Relaxed structures from a DFT study of interstitial H in amorphous In-Ge oxide (In:Ge = 5:1)

They can include metastable forms and reference structures, such as a clean host or a free molecule. Learned potentials proposed many of the starting structures, and made any amorphous part.

A periodic cell (Ge10HIn50O95, charge +1), relaxed in r2SCAN:
156
Lattice="12.6658 0 0 0 12.6658 0 0 0 12.6658" pbc="T T T"
Ge 8.313 4.979 0.065
O 9.17 6.494 0.095
Ge 8.736 9.835 0.148
O 0.046 0.763 0.16
In 3.094 2.387 0.151
O 3.53 5.208 0.153
O 7.064 9.351 0.189
O 9.974 1.32 0.43
O 8.717 11.59 0.401
O 2.873 0.203 0.508
O 4.721 8.022 0.496
In 10.784 12.047 0.599
O 6.626 5.239 0.686
In 0.251 8.765 0.813
O 11.638 6.984 1.002
O 2.408 9.578 1.041
O 6.317 12.337 1.108
In 11.581 2.343 1.162
O 8.757 3.711 1.198
O 4.737 2.197 1.418
O 9.814 9.305 1.392
In 6.718 2.73 1.487
O 12.282 10.868 1.469
O 2.058 3.464 1.589
Ge 2.954 5.011 1.822
In 1.131 12.389 1.812
In 6.074 8.912 1.945
In 4.516 0.199 2.027
In 9.687 7.311 2.019
In 12.349 5.625 2.415
O 1.747 6.147 2.369
In 7.958 12.068 2.548
O 12.207 3.607 2.613
O 4.592 10.481 2.555
Ge 2.961 9.824 2.669
O 7.709 1.434 2.814
O 7.658 7.451 2.786
O 12.412 1.008 2.907
In 6.257 5.739 2.92
O 0.208 8.619 2.922
O 10.07 11.839 2.93
O 4.23 4.733 2.974
O 4.989 7.414 2.979
O 2.621 0.958 3.135
O 10.279 5.59 3.054
O 6.941 3.839 3.327
In 9.074 3.882 3.324
O 1.872 11.042 3.272
In 1.224 2.543 3.371
In 11.361 10.039 3.36
O 7.162 10.213 3.422
O 5.379 0.084 3.997
O 10.223 8.266 3.964
O 3.031 8.679 3.974
In 1.32 7.462 4.286
In 10.812 0.587 4.363
O 9.841 2.444 4.539
In 8.295 8.797 4.5
O 12.637 5.913 4.592
In 6.78 1.633 4.694
Ge 4.422 7.408 4.662
In 5.4 10.73 4.729
O 1.943 3.534 5.032
O 5.644 5.938 5.037
O 12.055 11.156 5.03
In 3.435 0.632 5.08
In 3.947 4.379 5.118
In 10.616 6.251 5.136
O 8.176 12.609 5.086
O 8.785 5.056 5.169
O 3.049 6.414 5.186
O 4.703 2.311 5.327
In 1.545 10.803 5.38
O 5.285 8.674 5.505
O 3.632 11.244 5.627
O 0.998 8.852 5.9
O 1.606 0.166 6.063
O 9.423 10.22 6.056
O 7.995 7.761 6.241
O 11.058 0.753 6.418
In 0.596 4.255 6.429
In 7.239 5.741 6.425
Ge 8.199 11.472 6.405
O 7.309 2.597 6.493
In 9.341 3.327 6.461
O 11.174 4.381 6.499
O 6.66 10.638 6.462
O 10.94 7.274 6.932
In 11.287 11.441 7.008
O 4.536 4.385 7.151
In 5.193 2.413 7.445
In 6.322 8.667 7.381
In 1.221 7.657 7.553
O 6.106 0.421 7.668
O 0.503 5.792 7.811
In 9.604 8.535 7.76
O 0.822 2.653 7.888
O 8.654 5.081 7.893
O 3.311 7.645 7.9
O 8.852 12.124 7.922
In 1.901 0.23 8.126
O 6.249 6.626 8.131
O 3.439 1.651 8.267
In 11.637 1.778 8.27
O 9.632 2.355 8.317
In 10.992 5.605 8.299
In 7.871 1.321 8.45
In 4.312 5.919 8.554
O 10.768 10.15 8.64
O 12.56 12.319 8.559
O 7.945 9.191 8.668
In 5.33 11.696 8.926
O 5.318 9.565 9.029
O 3.193 11.406 9.016
O 1.141 9.036 9.102
O 6.359 2.609 9.248
In 3.252 9.18 9.33
In 2.31 2.947 9.471
O 11.397 3.945 9.494
O 2.797 4.96 9.529
In 7.866 5.853 9.645
O 9.917 6.855 9.673
In 9.259 11.321 9.903
In 12.33 10.098 10.109
O 7.054 11.279 10.346
O 1.657 0.953 10.363
O 11.664 1.636 10.42
O 8.541 0.77 10.483
O 5.715 4.881 10.481
In 6.947 9.157 10.533
H 4.587 1.023 10.723
Ge 5.763 3.16 10.779
O 3.733 7.338 10.817
O 4.896 0.094 10.867
Ge 0.011 0.293 11.023
O 4.066 2.609 10.988
Ge 12.299 4.121 10.968
O 12.586 5.874 11.028
O 6.947 7.168 10.958
O 8.513 4.296 11.114
O 9.111 9.547 11.138
O 11.073 11.786 11.084
In 9.734 2.369 11.192
In 2.076 5.884 11.234
In 2.89 11.93 11.199
O 1.297 3.611 11.319
O 3.529 9.931 11.318
O 0.883 11.365 11.269
In 10.889 7.073 11.549
O 11.836 8.883 11.686
In 6.973 0.09 11.867
O 6.711 2.324 12.026
In 5.313 6.335 11.992
O 11.171 3.718 12.253
Ge 3.247 8.521 12.339
O 1.723 7.618 12.38

A periodic cell (Ge10HIn50O95, charge +1), relaxed in HSE06:
156
Lattice="12.6658 0 0 0 12.6658 0 0 0 12.6658" pbc="T T T"
O 0.056 0.737 0.141
Ge 8.295 4.973 0.069
O 9.184 6.463 0.111
Ge 8.743 9.847 0.14
In 3.156 2.337 0.196
O 3.529 5.234 0.162
O 7.076 9.361 0.177
O 8.748 11.592 0.426
O 2.883 0.177 0.526
O 10.011 1.32 0.466
O 4.72 8.03 0.491
In 10.81 12.048 0.585
O 6.623 5.273 0.679
In 0.25 8.751 0.826
O 11.641 6.978 1.02
O 2.402 9.561 1.044
In 11.644 2.339 1.125
O 6.343 12.329 1.101
O 8.732 3.704 1.198
O 9.812 9.286 1.365
O 4.768 2.147 1.466
In 6.733 2.704 1.508
O 12.278 10.879 1.484
O 2.103 3.437 1.58
Ge 2.952 5.005 1.816
In 1.129 12.393 1.835
In 6.074 8.916 1.918
In 4.543 0.149 2.033
In 9.691 7.311 2.014
In 12.342 5.625 2.428
O 1.736 6.115 2.373
O 4.591 10.476 2.539
In 7.98 12.066 2.541
O 12.25 3.609 2.562
Ge 2.963 9.82 2.66
O 7.68 1.413 2.85
O 7.663 7.454 2.765
O 12.418 1.023 2.909
In 6.25 5.742 2.907
O 0.213 8.63 2.925
O 4.22 4.743 2.978
O 5.024 7.426 2.984
O 10.074 11.835 2.983
O 2.608 0.957 3.144
O 10.272 5.594 3.058
O 6.946 3.861 3.299
In 9.059 3.906 3.321
O 1.885 11.039 3.269
In 1.237 2.553 3.368
In 11.378 10.046 3.384
O 7.158 10.217 3.405
O 3.038 8.653 3.933
O 5.368 0.061 4.003
O 10.212 8.289 3.952
In 10.791 0.633 4.346
In 1.329 7.458 4.278
In 8.277 8.786 4.445
O 9.835 2.479 4.528
O 12.618 5.945 4.57
In 6.758 1.593 4.724
Ge 4.433 7.399 4.653
In 5.412 10.712 4.729
O 1.912 3.565 5.027
O 5.646 5.936 5.032
In 3.43 0.601 5.067
In 3.933 4.373 5.114
In 10.617 6.248 5.135
O 12.102 11.091 5.07
O 8.157 12.614 5.115
O 8.777 5.074 5.17
O 3.062 6.415 5.175
O 4.681 2.284 5.341
In 1.57 10.774 5.38
O 5.261 8.671 5.514
O 3.639 11.22 5.586
O 1.058 8.822 5.902
O 1.646 0.121 6.1
O 9.431 10.252 6.066
O 7.968 7.802 6.197
O 11.081 0.753 6.381
In 9.319 3.353 6.448
In 0.58 4.256 6.45
In 7.249 5.787 6.416
Ge 8.193 11.48 6.423
O 7.294 2.585 6.492
O 11.162 4.405 6.488
O 6.666 10.631 6.456
O 10.867 7.274 6.929
In 11.337 11.477 7.005
O 4.497 4.367 7.14
In 6.303 8.67 7.382
In 5.173 2.408 7.452
In 1.256 7.662 7.565
In 9.594 8.642 7.641
O 6.092 0.425 7.699
O 0.477 5.829 7.776
O 0.814 2.677 7.893
O 8.628 5.096 7.888
O 3.321 7.643 7.94
O 8.817 12.132 7.946
In 1.911 0.237 8.148
O 6.229 6.628 8.104
O 3.424 1.671 8.296
In 11.632 1.805 8.268
O 9.629 2.342 8.252
In 10.97 5.626 8.293
In 7.861 1.344 8.449
In 4.311 5.901 8.531
O 7.947 9.136 8.649
O 10.786 10.185 8.623
O 12.555 12.393 8.561
O 5.325 9.579 9.036
O 3.202 11.413 9.028
In 5.33 11.702 8.953
O 1.147 9.053 9.092
O 6.335 2.601 9.26
In 3.259 9.187 9.346
In 2.302 2.957 9.486
O 11.415 3.955 9.455
O 2.811 4.965 9.541
In 7.899 5.865 9.655
O 9.931 6.773 9.744
In 9.272 11.364 9.909
In 12.315 10.056 10.121
O 7.059 11.289 10.349
O 1.65 0.948 10.366
O 11.637 1.635 10.419
O 8.534 0.794 10.495
O 5.712 4.875 10.502
In 6.981 9.163 10.512
H 4.58 1.015 10.737
Ge 5.759 3.161 10.793
O 3.72 7.346 10.842
O 4.879 0.089 10.886
Ge 12.291 4.119 10.937
O 6.939 7.178 10.93
Ge 0.001 0.291 10.986
O 4.069 2.607 11.027
O 12.597 5.86 11.042
O 8.494 4.278 11.129
O 9.108 9.596 11.125
O 11.069 11.789 11.08
In 2.081 5.873 11.247
O 0.864 11.363 11.215
In 2.867 11.923 11.205
In 9.726 2.354 11.251
O 1.275 3.609 11.287
O 3.49 9.926 11.325
In 10.91 7.035 11.578
O 11.835 8.858 11.699
In 6.957 0.091 11.86
O 6.687 2.315 12.045
In 5.316 6.351 11.978
O 11.175 3.702 12.227
Ge 3.237 8.51 12.341
O 1.717 7.608 12.391

A periodic cell (Ge10HIn50O95, charge -1), relaxed in r2SCAN:
156
Lattice="12.6658 0 0 0 12.6658 0 0 0 12.6658" pbc="T T T"
Ge 8.292 5.005 0.028
O 9.116 6.545 0.046
In 3.047 2.125 0.066
O 3.495 5.37 0.095
Ge 8.777 9.882 0.12
O 0.047 0.742 0.216
O 7.109 9.377 0.161
O 8.781 11.626 0.331
O 9.974 1.375 0.435
O 4.775 8.013 0.468
In 10.838 12.106 0.51
O 6.601 5.272 0.637
O 2.917 12.662 0.67
In 0.267 8.758 0.774
O 11.588 7.023 0.931
O 2.443 9.507 1.04
In 11.634 2.376 1.069
O 8.709 3.723 1.149
O 6.403 12.307 1.126
O 4.722 2.091 1.382
O 9.798 9.316 1.406
O 12.282 10.85 1.406
In 6.661 2.758 1.47
O 2.11 3.384 1.478
Ge 2.957 4.953 1.704
In 6.111 8.931 1.911
In 1.105 12.372 1.858
In 4.587 0.111 2.023
In 9.647 7.302 1.978
In 12.286 5.613 2.285
O 1.716 6.048 2.3
O 12.231 3.609 2.538
In 8.013 12.111 2.533
Ge 2.98 9.796 2.649
O 4.612 10.455 2.571
O 7.708 1.492 2.819
O 7.635 7.469 2.755
O 12.451 1.031 2.942
O 4.235 4.738 2.881
In 6.23 5.777 2.853
O 0.221 8.573 2.869
O 10.083 11.882 2.861
O 10.235 5.561 2.971
O 4.977 7.472 2.992
O 2.601 0.975 3.182
In 11.319 10.004 3.206
O 1.878 11.004 3.236
In 1.245 2.595 3.318
In 9.075 3.816 3.278
O 6.948 3.904 3.273
O 7.176 10.228 3.405
O 10.206 8.244 3.918
O 5.438 0.043 4.01
O 2.982 8.688 3.998
In 1.334 7.294 4.162
In 10.888 0.539 4.377
O 9.925 2.419 4.52
O 12.592 5.812 4.473
In 8.306 8.831 4.487
In 6.847 1.641 4.728
Ge 4.425 7.404 4.672
In 5.357 10.712 4.752
O 12.061 11.154 4.778
In 3.563 0.666 4.981
O 1.951 3.582 4.983
In 3.994 4.351 5.047
O 5.652 5.945 5.015
O 8.821 5.033 5.124
In 10.633 6.24 5.072
O 3.069 6.369 5.134
O 8.277 12.615 5.074
O 4.877 2.393 5.221
In 1.521 10.445 5.264
O 5.211 8.696 5.548
O 3.476 11.269 5.511
O 0.87 8.546 5.78
O 9.513 10.235 6.079
O 7.974 7.784 6.204
In 9.404 3.321 6.433
In 0.643 4.288 6.433
In 7.292 5.755 6.365
O 6.737 10.609 6.361
Ge 8.266 11.476 6.398
O 11.359 0.66 6.463
O 7.415 2.574 6.499
O 11.208 4.395 6.484
O 3.001 1.19 6.853
O 10.881 7.284 6.866
In 11.49 11.29 6.854
O 4.376 4.296 7.128
O 0.888 11.074 7.113
In 6.336 8.686 7.378
In 4.84 2.267 7.462
O 5.973 0.425 7.646
In 1.259 7.69 7.581
O 0.468 5.846 7.78
In 9.655 8.569 7.809
O 8.654 5.073 7.859
O 3.359 7.689 7.857
O 8.742 12.167 7.939
O 0.833 2.822 7.985
O 6.231 6.611 8.046
In 1.933 12.587 8
O 9.671 2.278 8.238
In 10.981 5.658 8.259
In 7.794 1.403 8.377
In 11.684 1.879 8.38
In 4.303 5.892 8.476
O 7.965 9.23 8.627
O 10.867 10.251 8.629
H 3.589 2.002 8.924
O 5.367 9.606 9.033
O 0.158 0.152 9.088
O 3.268 11.441 9.108
In 5.408 11.765 9.107
O 6.214 2.578 9.187
O 1.197 8.928 9.248
In 3.311 9.184 9.357
O 11.212 4.019 9.511
O 2.731 5.067 9.455
In 2.268 3.028 9.601
In 7.801 5.824 9.589
O 9.852 6.967 9.568
In 9.325 11.423 9.897
In 12.434 10.188 10.126
O 8.516 0.86 10.445
O 5.794 4.892 10.378
O 7.19 11.277 10.367
In 7.019 9.172 10.516
O 11.727 1.864 10.623
Ge 5.694 3.148 10.747
O 3.739 7.372 10.786
O 12.431 6.027 10.891
O 6.938 7.187 10.896
O 4.976 0.086 10.952
Ge 0.157 0.439 10.967
O 1.893 1.25 10.955
Ge 12.153 4.261 10.958
O 11.121 11.868 11.029
O 8.528 4.342 11.078
O 9.189 9.521 11.127
In 9.69 2.426 11.231
O 4.009 3.006 11.155
In 1.985 5.952 11.156
O 0.997 11.476 11.239
O 1.169 3.865 11.286
O 3.565 9.925 11.344
In 3.049 11.967 11.273
In 10.781 7.239 11.465
O 11.843 8.98 11.675
In 6.911 0.149 11.835
In 5.297 6.318 11.905
O 6.718 2.391 12
O 11.108 3.894 12.327
O 1.717 7.644 12.331
Ge 3.283 8.495 12.324

A periodic cell (Ge10HIn50O95, charge -1), relaxed in HSE06:
156
Lattice="12.6658 0 0 0 12.6658 0 0 0 12.6658" pbc="T T T"
Ge 8.288 4.999 0.028
O 9.141 6.519 0.045
In 3.086 2.108 0.079
O 3.501 5.383 0.107
Ge 8.784 9.89 0.117
O 0.058 0.735 0.206
O 7.123 9.381 0.162
O 8.812 11.623 0.362
O 10.006 1.368 0.456
O 4.775 8.021 0.469
In 10.862 12.105 0.472
O 6.613 5.303 0.63
O 2.925 12.656 0.687
In 0.266 8.745 0.778
O 11.594 7.016 0.944
O 2.439 9.489 1.044
In 11.667 2.37 1.056
O 8.698 3.716 1.148
O 6.424 12.298 1.116
O 4.743 2.055 1.396
O 9.807 9.299 1.382
O 12.276 10.866 1.406
In 6.669 2.74 1.486
O 2.151 3.369 1.48
Ge 2.961 4.951 1.707
In 6.116 8.934 1.902
In 1.105 12.382 1.875
In 4.611 0.081 2.019
In 9.648 7.3 1.969
In 12.283 5.62 2.298
O 1.714 6.026 2.307
O 12.27 3.618 2.495
In 8.026 12.108 2.531
Ge 2.979 9.795 2.643
O 4.609 10.447 2.564
O 7.643 7.47 2.74
O 7.665 1.468 2.846
In 6.233 5.781 2.846
O 12.454 1.046 2.936
O 4.234 4.747 2.887
O 0.22 8.584 2.863
O 10.07 11.871 2.914
O 10.227 5.564 2.97
O 5.011 7.476 2.999
O 2.575 0.982 3.207
O 6.96 3.924 3.242
In 11.318 10.009 3.199
O 1.88 11 3.228
In 1.253 2.609 3.317
In 9.067 3.833 3.278
O 7.169 10.224 3.405
O 10.194 8.258 3.906
O 5.408 0.023 4.014
O 2.991 8.666 3.962
In 1.342 7.303 4.154
In 10.898 0.552 4.365
O 12.573 5.857 4.45
O 9.927 2.428 4.491
In 8.296 8.822 4.461
Ge 4.435 7.394 4.664
In 6.83 1.598 4.757
In 5.345 10.7 4.76
O 12.069 11.129 4.774
In 3.554 0.657 4.981
O 1.927 3.607 4.984
In 3.988 4.345 5.044
O 5.656 5.939 5.017
O 8.825 5.036 5.133
In 10.628 6.248 5.065
O 3.08 6.369 5.121
O 8.231 12.603 5.106
O 4.872 2.381 5.234
In 1.508 10.451 5.255
O 3.461 11.261 5.489
O 5.182 8.692 5.558
O 0.912 8.547 5.779
O 9.502 10.248 6.109
O 7.94 7.803 6.174
O 11.348 0.653 6.437
In 9.413 3.314 6.406
In 7.306 5.781 6.362
O 6.713 10.607 6.375
Ge 8.242 11.469 6.421
O 7.437 2.56 6.49
In 0.64 4.297 6.455
O 11.208 4.403 6.472
In 11.486 11.297 6.834
O 3.002 1.164 6.856
O 10.826 7.28 6.857
O 4.336 4.278 7.122
O 0.875 11.097 7.093
In 6.322 8.681 7.378
In 4.816 2.257 7.47
In 1.261 7.71 7.587
O 5.962 0.439 7.679
O 0.447 5.882 7.753
In 9.663 8.6 7.809
O 8.641 5.092 7.867
O 3.343 7.686 7.889
O 0.831 2.855 7.996
O 6.208 6.602 8.029
O 8.702 12.167 7.961
In 1.943 12.56 8.002
O 9.685 2.267 8.195
In 10.958 5.662 8.243
In 7.793 1.426 8.372
In 11.691 1.902 8.382
In 4.285 5.886 8.438
O 7.954 9.188 8.618
O 10.873 10.267 8.62
H 3.571 1.99 8.934
O 5.368 9.609 9.04
O 0.189 0.213 9.079
O 3.274 11.436 9.117
In 5.405 11.762 9.117
O 6.204 2.581 9.193
O 1.196 8.963 9.231
In 3.313 9.181 9.374
O 11.239 4.031 9.486
O 2.757 5.066 9.48
In 2.274 3.033 9.606
In 7.802 5.826 9.597
O 9.877 6.962 9.583
In 9.321 11.456 9.903
In 12.418 10.18 10.137
O 5.818 4.89 10.408
O 7.189 11.286 10.37
O 8.514 0.881 10.456
In 7.039 9.182 10.506
O 11.72 1.863 10.623
Ge 5.702 3.154 10.755
O 3.734 7.378 10.81
Ge 12.156 4.249 10.944
O 12.446 6.007 10.921
O 6.936 7.2 10.876
O 4.965 0.057 10.965
Ge 0.182 0.464 10.951
O 1.909 1.253 10.976
O 11.118 11.869 11.008
O 8.532 4.331 11.086
O 9.183 9.567 11.118
O 4.023 2.996 11.168
In 1.998 5.937 11.177
O 0.988 11.493 11.199
In 9.691 2.414 11.274
O 1.167 3.857 11.267
In 3.039 11.958 11.282
O 3.527 9.918 11.351
In 10.807 7.209 11.473
O 11.847 8.961 11.678
In 6.891 0.153 11.827
In 5.306 6.334 11.901
O 6.704 2.384 12.014
O 11.115 3.866 12.306
O 1.716 7.632 12.34
Ge 3.276 8.486 12.331

A periodic cell (Ge10In50O95), relaxed in r2SCAN:
155
Lattice="12.6658 0 0 0 12.6658 0 0 0 12.6658" pbc="T T T"
Ge 8.271 5.009 0.046
O 3.506 5.244 0.096
O 9.111 6.536 0.08
O 0.06 0.734 0.193
O 7.073 9.37 0.199
Ge 8.743 9.867 0.169
O 8.731 11.619 0.377
O 9.99 1.359 0.529
O 4.746 7.98 0.536
In 10.806 12.086 0.559
O 2.873 0.072 0.687
O 6.586 5.261 0.673
In 0.253 8.739 0.816
O 11.581 7.008 0.978
In 11.681 2.35 1.108
O 8.685 3.7 1.139
O 2.43 9.52 1.079
O 6.315 12.346 1.183
O 4.662 2.16 1.305
O 9.778 9.312 1.447
O 12.26 10.831 1.429
In 6.612 2.794 1.469
O 2.092 3.342 1.482
Ge 2.951 4.909 1.73
In 1.084 12.339 1.84
In 9.636 7.293 2.014
In 6.082 8.947 1.966
In 4.513 0.234 2.127
In 12.291 5.587 2.318
O 1.718 6.017 2.327
In 7.979 12.112 2.533
O 12.244 3.583 2.597
O 4.595 10.478 2.639
Ge 2.969 9.814 2.691
O 7.681 1.499 2.796
O 7.619 7.472 2.789
O 12.476 1.003 2.947
O 4.218 4.733 2.925
In 6.208 5.79 2.91
O 0.21 8.58 2.91
O 10.062 11.88 2.88
O 10.236 5.54 2.994
O 4.961 7.488 3.056
O 2.682 0.976 3.343
In 1.283 2.554 3.336
In 9.059 3.807 3.272
O 6.935 3.91 3.284
In 11.304 10.005 3.256
O 1.864 11.027 3.268
O 7.159 10.247 3.439
O 10.199 8.229 3.949
O 5.42 0.087 4.102
O 2.96 8.716 4.051
In 1.313 7.314 4.198
In 10.865 0.536 4.396
O 9.847 2.399 4.541
O 12.599 5.8 4.518
In 8.304 8.855 4.506
In 6.881 1.638 4.712
Ge 4.398 7.432 4.73
In 5.325 10.755 4.806
O 12.032 11.167 4.827
O 1.966 3.514 5.038
In 3.967 4.384 5.109
O 8.793 5.027 5.136
O 5.621 5.958 5.075
In 10.616 6.225 5.087
O 8.295 12.627 5.119
In 3.571 0.759 5.214
O 4.889 2.445 5.224
O 3.04 6.386 5.182
In 1.507 10.483 5.298
O 5.168 8.734 5.609
O 3.45 11.361 5.621
O 0.874 8.574 5.827
O 9.496 10.224 6.094
O 7.957 7.804 6.22
In 0.612 4.302 6.396
In 7.293 5.785 6.39
O 6.727 10.626 6.407
Ge 8.265 11.479 6.434
O 11.352 0.708 6.47
O 7.344 2.562 6.533
In 9.357 3.331 6.45
O 11.189 4.369 6.498
O 10.864 7.263 6.878
In 11.497 11.353 6.923
O 0.905 11.166 7.127
O 4.375 4.281 7.212
O 3.263 1.277 7.278
In 5.177 2.354 7.393
In 6.336 8.692 7.414
In 1.295 7.658 7.593
O 6.088 0.398 7.726
O 0.47 5.826 7.775
In 9.658 8.589 7.785
O 0.864 2.759 7.939
O 8.657 5.072 7.87
O 3.385 7.652 7.909
O 8.835 12.137 7.969
O 6.251 6.61 8.094
In 1.942 12.605 8.122
O 9.655 2.309 8.25
In 10.982 5.652 8.27
In 11.661 1.9 8.391
In 7.869 1.336 8.481
In 4.331 5.874 8.571
O 7.982 9.213 8.668
O 10.886 10.228 8.652
O 0.065 0.12 9.076
O 5.372 9.581 9.082
In 5.399 11.741 9.13
O 6.301 2.622 9.187
O 3.269 11.392 9.155
O 1.207 8.896 9.263
In 3.314 9.154 9.4
O 11.315 4.005 9.483
O 2.699 5.043 9.478
In 2.168 3.041 9.558
In 7.835 5.845 9.609
O 9.866 6.933 9.61
In 9.327 11.366 9.942
In 12.441 10.136 10.148
O 5.711 4.893 10.406
O 7.191 11.264 10.4
O 8.515 0.842 10.529
O 11.682 1.851 10.64
In 7.015 9.153 10.55
Ge 5.674 3.146 10.718
O 1.867 1.212 10.791
O 3.722 7.337 10.836
O 3.955 2.8 10.858
O 6.935 7.163 10.937
O 4.956 0.048 10.973
Ge 0.093 0.401 10.951
Ge 12.155 4.217 10.995
O 12.447 5.98 10.963
O 8.507 4.337 11.096
O 11.109 11.844 11.078
In 1.982 5.926 11.206
O 9.179 9.502 11.183
O 0.988 11.465 11.23
In 9.66 2.403 11.349
O 1.175 3.803 11.34
In 3.041 11.934 11.32
O 3.554 9.894 11.39
In 10.789 7.204 11.506
O 11.853 8.944 11.702
In 6.863 0.116 11.886
O 6.645 2.397 11.995
In 5.292 6.315 11.959
O 11.099 3.86 12.356
O 1.721 7.601 12.414
Ge 3.266 8.479 12.383
In 3.004 2.177 12.624

A periodic cell (Ge10HIn50O95, charge +1), relaxed in r2SCAN:
156
Lattice="12.6658 0 0 0 12.6658 0 0 0 12.6658" pbc="T T T"
Ge 8.293 4.997 0.042
O 9.161 6.506 0.088
O 0.092 0.768 0.153
In 3.183 2.331 0.212
O 3.526 5.244 0.163
O 7.096 9.321 0.196
Ge 8.765 9.819 0.157
O 8.759 11.566 0.402
O 2.914 0.177 0.512
O 10.012 1.313 0.496
O 4.729 8.045 0.479
In 10.81 12.037 0.626
O 6.615 5.252 0.681
In 0.253 8.769 0.822
O 11.636 6.997 0.989
O 2.416 9.592 1.048
In 11.652 2.35 1.127
O 6.323 12.286 1.056
O 8.74 3.708 1.159
O 9.84 9.293 1.409
O 4.783 2.148 1.5
In 6.752 2.704 1.468
O 12.311 10.867 1.481
O 2.095 3.44 1.586
Ge 2.963 5.005 1.821
In 1.165 12.374 1.81
In 6.087 8.888 1.941
In 4.554 0.128 2.029
In 9.692 7.302 2.017
In 12.358 5.633 2.393
O 1.755 6.133 2.378
In 7.985 12.036 2.474
O 12.238 3.61 2.59
O 4.604 10.464 2.566
Ge 2.967 9.812 2.679
O 7.723 1.388 2.786
O 7.67 7.434 2.798
O 12.434 0.998 2.903
In 6.268 5.708 2.914
O 0.218 8.611 2.931
O 4.237 4.713 2.975
O 10.295 5.576 3.028
O 5.004 7.383 2.972
O 10.089 11.814 2.954
O 2.634 0.936 3.123
O 6.97 3.811 3.315
In 9.102 3.871 3.291
O 1.878 11.026 3.293
In 1.241 2.528 3.361
In 11.382 10.032 3.382
O 7.18 10.207 3.415
O 5.403 0.061 4.003
O 10.239 8.252 3.973
O 3.048 8.648 3.964
In 1.328 7.447 4.289
In 10.833 0.581 4.362
O 9.833 2.423 4.513
In 8.314 8.798 4.501
O 12.643 5.897 4.577
In 6.811 1.613 4.665
Ge 4.432 7.386 4.652
In 5.429 10.704 4.734
In 3.465 0.59 5.045
O 1.945 3.506 5.031
O 5.646 5.894 5.043
In 3.935 4.367 5.111
O 8.828 5.044 5.146
In 10.635 6.252 5.115
O 12.066 11.154 5.065
O 8.183 12.619 5.133
O 3.057 6.399 5.185
O 4.697 2.289 5.332
In 1.55 10.796 5.407
O 5.31 8.646 5.493
O 3.642 11.209 5.597
O 1.018 8.836 5.901
O 1.662 0.178 6.093
O 9.416 10.223 6.075
O 8.003 7.754 6.232
O 11.09 0.781 6.42
O 7.299 2.652 6.44
In 9.357 3.302 6.436
In 0.617 4.227 6.43
In 7.285 5.739 6.388
Ge 8.187 11.472 6.437
O 11.202 4.326 6.503
O 6.649 10.631 6.5
O 10.942 7.264 6.917
In 11.235 11.457 7.028
O 4.38 4.33 7.181
In 5.294 2.47 7.384
In 6.313 8.625 7.387
In 1.252 7.633 7.549
O 6.119 0.439 7.665
O 0.503 5.778 7.777
In 9.617 8.514 7.787
O 0.908 2.567 7.895
O 8.677 5.068 7.871
O 3.338 7.64 7.9
O 8.87 12.113 7.952
O 6.241 6.562 8.096
In 1.829 0.241 8.151
In 11.627 1.815 8.297
O 9.612 2.351 8.299
In 10.984 5.6 8.273
In 7.874 1.304 8.502
O 3.561 1.647 8.476
In 4.299 5.895 8.579
O 12.508 12.323 8.584
O 7.93 9.113 8.67
O 10.765 10.141 8.666
O 3.177 11.424 8.933
In 5.374 11.654 8.922
O 5.322 9.536 9.038
O 1.144 9.026 9.082
H 4.023 1.254 9.249
O 6.338 2.63 9.238
In 3.247 9.197 9.316
O 11.471 3.937 9.43
O 2.706 5.019 9.522
In 2.202 3.025 9.575
In 7.839 5.819 9.615
O 9.896 6.859 9.639
In 9.29 11.319 9.96
In 12.373 10.125 10.099
O 1.638 1.011 10.317
O 7.133 11.224 10.332
O 11.621 1.63 10.443
O 5.668 4.876 10.447
O 8.504 0.772 10.521
In 6.975 9.121 10.545
O 4.903 0.097 10.7
Ge 5.664 3.14 10.76
O 3.713 7.344 10.822
O 6.941 7.13 10.949
Ge 0.016 0.308 11.019
O 3.944 2.765 11.022
Ge 12.224 4.197 10.973
O 12.508 5.944 10.998
O 8.497 4.294 11.1
O 11.099 11.78 11.116
O 9.157 9.483 11.157
O 0.95 11.418 11.21
In 2.99 11.999 11.151
In 9.683 2.334 11.283
In 2.031 5.909 11.262
O 3.489 9.944 11.297
O 1.204 3.699 11.377
In 10.832 7.168 11.522
O 11.868 8.923 11.684
In 6.767 0.093 11.761
O 6.63 2.335 12.009
In 5.289 6.329 11.981
O 11.107 3.735 12.245
Ge 3.247 8.54 12.329
O 1.723 7.629 12.407
